First-principles data

YInSc2N4 [#65] by r²SCAN => formation energy -1.50 eV per atom